First-principles data

At the SCAN level, Ni₃RuCoSi₁₀ (Imm2, No. 44) (remark: doubtful: it includes the strain energy of another functional's geometry) shows a heat of formation of -0.41 eV/atom.
At the AM05 level, Ga₈LiNa (C2/m, No. 12) (remark: doubtful: it includes the strain energy of another functional's geometry) shows a heat of formation of -0.14 eV/atom.
According to DFT-PBE, CrCsF₄ (P6̄2m, No. 189) (remark: doubtful: it includes the strain energy of another functional's geometry) has a heat of formation of -3.00 eV/atom.
At the r²SCAN+D3(BJ) level, SnGe2SiO8 (Imm2) (remark: doubtful: it includes the strain energy of another functional's geometry) shows a heat of formation of -2.11 eV/atom.
According to PET-OMat-S (machine-learned potential), SnInAg (Cm, No. 8) has a heat of formation of 0.04 eV/atom.
At the rev-vdW-DF2 level, a nanosheet of tungsten(IV) sulfide (P6₃/mmc, No. 194) (1 layer) (remark: doubtful: it includes the strain energy of another functional's geometry) shows a heat of formation of -0.94 eV/atom.
At the PET-OMat-S (machine-learned potential) level, SnV₁₂GeSi₂ (Fm3̄, No. 202) shows a heat of formation of -0.32 eV/atom.
According to MACE-MPA-0 (machine-learned potential), ZnSrBaTeO₆ (F4̄3m, No. 216) has a heat of formation of -2.13 eV/atom.
According to PET-OMAD-S (machine-learned potential), Au5Cd8 (I-43m) has a heat of formation of -0.15 eV/atom.
At the DFT-PBE level, ZrHf₃O₈ (P2₁, No. 4) (remark: doubtful: it includes the strain energy of another functional's geometry) shows a heat of formation of -3.56 eV/atom.
At the DFT-PBEsol level, Re₂C (P6₃/mmc, No. 194) (remark: doubtful: it includes the strain energy of another functional's geometry) shows a heat of formation of -0.13 eV/atom.
At the SCAN level, Ga₃PAs₂ (Imm2, No. 44) (remark: doubtful: it includes the strain energy of another functional's geometry) shows a heat of formation of -0.40 eV/atom.